Q: What does SevenNet-l3i5 (machine-learned potential) give for InGa2AlSb4 (P-42m) (+2% biaxial strain in the (001) plane, other dimensions held)?
A: The lowest optical phonon at the zone centre (negative if imaginary) is 47.00 cm⁻¹.

Task: estimate the r2SCAN result for Al₃PtTi₂ (P3m1, no. 156).
Answer: lowest optical phonon at the zone centre (negative if imaginary) 57.52 cm⁻¹

Task: estimate the r2SCAN result for ordered InAs₀.₄Sb₀.₆ (Imm2, no. 44).
Answer: lowest optical phonon at the zone centre (negative if imaginary) 38.07 cm⁻¹

Q: What does r2SCAN give for ordered Ge₀.₅Si₅.₅C (R3m, no. 160) (-2.4% axial strain along [0001] at fixed cross-section)?
A: The lowest optical phonon at the zone centre (negative if imaginary) is 61.60 cm⁻¹.

Task: estimate the r2SCAN result for BiOPSr₄ (I4mm, no. 107).
Answer: lowest optical phonon at the zone centre (negative if imaginary) 57.68 cm⁻¹, mean electronic relative permittivity 7.167 and long-wavelength refractive index (mean over directions) 2.677

Task: estimate the MACE-MPA-0 (machine-learned potential) result for Ti4NO (P2/m) (on the lattice of Ti4CO).
Answer: lowest optical phonon at the zone centre (negative if imaginary) 151.2 cm⁻¹

Q: What does PBEsol give for ScSi₄TiZr₄ (P4/m, no. 83)?
A: The lowest optical phonon at the zone centre (negative if imaginary) is 128.7 cm⁻¹, the resistivity from phonons at 300 K (in the basal plane) is 88.46 μΩ cm, the resistivity from phonons at 300 K (along c) is 66.48 μΩ cm, the electron-phonon coupling constant λ is 0.440 and the electrons' mean free path at 300 K is 2.509 nm.

Task: estimate the r²SCAN+D3(BJ) result for gallium(II) sulfide (Fmm2, no. 42).
Answer: lowest optical phonon at the zone centre (negative if imaginary) 71.65 cm⁻¹

Task: estimate the SevenNet-l3i5 (machine-learned potential) result for gadolinium arsenate (I4₁/amd, no. 141).
Answer: lowest optical phonon at the zone centre (negative if imaginary) 95.04 cm⁻¹

Q: What does PET-MAD-S 1.6 (machine-learned potential) give for ordered Sn₀.₅Si₀.₅P (I4̄2d, no. 122) (at the lattice parameters of ZnSiP₂)?
A: The lowest optical phonon at the zone centre (negative if imaginary) is -120.7 cm⁻¹.

Task: estimate the rVV10 result for Cl₃H₄NSn (R3, no. 146) (remark: doubtful: it relaxed to a cell whose proportions differ from the given one's by over 8%).
Answer: lowest optical phonon at the zone centre (negative if imaginary) 61.91 cm⁻¹

Task: estimate the PET-OMat-S (machine-learned potential) result for ferroelectric lithium niobate.
Answer: lowest optical phonon at the zone centre (negative if imaginary) 140.2 cm⁻¹

Q: What does PET-OMAD-S (machine-learned potential) give for Ge₅Se₅SnTe (P3m1, no. 156) (P = 1.5 GPa)?
A: The lowest optical phonon at the zone centre (negative if imaginary) is 28.23 cm⁻¹.

Task: estimate the PBEsol result for AgAuScY (F4̄3m, no. 216).
Answer: lowest optical phonon at the zone centre (negative if imaginary) 51.99 cm⁻¹

Task: estimate the PBEsol result for Ag₂BaLaSb₂ (P3̄m1, no. 164).
Answer: lowest optical phonon at the zone centre (negative if imaginary) 59.14 cm⁻¹, resistivity from phonons at 300 K (in the basal plane) 69.15 μΩ cm, resistivity from phonons at 300 K (along c) 463.8 μΩ cm, electron-phonon coupling constant λ 0.483 and electrons' mean free path at 300 K 3.248 nm

Task: estimate the optB88-vdW result for Au₂Br₆Sn (R3̄, no. 148) (P = 4 GPa).
Answer: lowest optical phonon at the zone centre (negative if imaginary) 36.07 cm⁻¹

Q: What does r2SCAN give for Au₂BaBi₂Ca (P3̄m1, no. 164) (at the lattice parameters of BaCaAu₂Sb₂)?
A: The lowest optical phonon at the zone centre (negative if imaginary) is 32.11 cm⁻¹.

Q: What does r2SCAN give for chalcopyrite zinc silicon arsenide (P = 2 GPa)?
A: The lowest optical phonon at the zone centre (negative if imaginary) is 79.12 cm⁻¹.

Task: estimate the SevenNet-0+D3(BJ) (machine-learned potential) result for Hf₂S₄Se₄TiZr (C2/m, no. 12).
Answer: lowest optical phonon at the zone centre (negative if imaginary) 54.37 cm⁻¹

Task: estimate the PBEsol result for wurtzite ZnO (P63mc) (-1% uniaxial strain along [1-100]).
Answer: lowest optical phonon at the zone centre (negative if imaginary) 87.04 cm⁻¹, mean lattice thermal conductivity at 300 K 46.57 W/(m K), lattice thermal conductivity across the c axis at 300 K 44.78 W/(m K), lattice thermal conductivity along the c axis at 300 K 50.17 W/(m K) and mean lattice thermal conductivity at 300 K with a single isotope of each element 51.73 W/(m K)
Measurements on unstrained ZnO (P63mc) find a thermal conductivity of 54 W/(m K) (single crystal, along c, 300 K). Measurements on unstrained ZnO (wurtzite, P63mc) find a thermal conductivity of 0.54 W/(cm K) (300 K) and a thermal conductivity of 60 W/(m K) (in the basal plane).

Q: What does PET-OMat-S (machine-learned potential) give for Pb₄SnTe₅ (Immm, no. 71)?
A: The lowest optical phonon at the zone centre (negative if imaginary) is -41.88 cm⁻¹.

Q: What does PBEsol give for BaPt4Cd (F-43m) (+1% biaxial strain in the (001) plane)?
A: The lowest optical phonon at the zone centre (negative if imaginary) is 60.12 cm⁻¹.

Q: What does PBEsol give for Ge₂SiW₃Zr₃ (P6̄2m, no. 189)?
A: The lowest optical phonon at the zone centre (negative if imaginary) is 113.0 cm⁻¹.

Task: estimate the HSE12 result for Ga2Te5 (I4/m) (+0.75% uniaxial strain along [100]).
Answer: lowest optical phonon at the zone centre (negative if imaginary) 65.62 cm⁻¹

Task: estimate the BEEF-vdW result for chromium diphosphide (P6̄m2, no. 187).
Answer: lowest optical phonon at the zone centre (negative if imaginary) 296.2 cm⁻¹

Q: What does rVV10 give for SSe₃SiSn (P3m1, no. 156) (at the lattice parameters of SnGeSSe₃)?
A: The lowest optical phonon at the zone centre (negative if imaginary) is 27.53 cm⁻¹.

Task: estimate the r2SCAN result for AlAsInP (Pmm2, no. 25) (uniaxial strain ε = +1.5% along [001]).
Answer: lowest optical phonon at the zone centre (negative if imaginary) 50.26 cm⁻¹

Task: estimate the r2SCAN result for H₆PdPt (R3̄, no. 148) ((101̄0) biaxial strain, ε = -1.6%).
Answer: lowest optical phonon at the zone centre (negative if imaginary) 124.8 cm⁻¹

Q: What does PBEsol give for Ge₂In₂Te₇ (Fd3̄m, no. 227)?
A: The lowest optical phonon at the zone centre (negative if imaginary) is -43.95 cm⁻¹.

Task: estimate the PET-OMat-S (machine-learned potential) result for Pb₃Rh₅ (Cmmm, no. 65).
Answer: lowest optical phonon at the zone centre (negative if imaginary) 62.24 cm⁻¹

Q: What does r2SCAN give for BaCaCs₂Se₄Zn (Cm, no. 8) ((010) biaxial strain, ε = +2%)?
A: The lowest optical phonon at the zone centre (negative if imaginary) is 25.99 cm⁻¹, the mean electronic relative permittivity is 4.027 and the long-wavelength refractive index (mean over directions) is 2.007.

Task: estimate the PET-OMAD-S (machine-learned potential) result for C₄SiTa₂Ti (P3m1, no. 156).
Answer: lowest optical phonon at the zone centre (negative if imaginary) 63.70 cm⁻¹